Compound & Space group & Method & Isotropic shear modulus μ (Hill approximation) [GPa] & Modulus of elasticity (Hill average) [GPa] & Elastic tensor component C$_{11}$ [GPa] & Elastic tensor component C$_{12}$ [GPa] & Elastic tensor component C$_{13}$ [GPa] & Elastic tensor component C$_{33}$ [GPa] \\
\hline
K2ScBO4 & I-4 & SevenNet-0 (machine-learned potential) & 27.02 & 71.90 & 122.3 & 41.40 & 57.28 & 83.79 \\